Calculations on Hf5 Sb4 (I4/m, No. 87) with MACE-MPA-0 (machine-learned potential) (remark: without LO-TO splitting) yield a highest optical phonon frequency at Γ of 125 cm⁻¹.
Calculations on Cd1 Mn1 S1 Se1 (Pmm2, No. 25) with PBEsol (remark: without LO-TO splitting) yield a highest optical phonon frequency at Γ of 286 cm⁻¹.